DFT results

Task: estimate the r²SCAN result for gamma′-Cu$_{3}$Al.
Answer: CIELAB L* 86.8, lowest principal plasma energy 7.53 eV, median-to-maximum ratio of the plasma frequencies along the three principal axes 0.86, α$_{sol}$ (flat surface) 23 %, luminous transmittance in daylight (200 nm film) 0.00 % and plasmonic quality factor −ε$_{1}$/ε$_{2}$ at 555 nm 1.61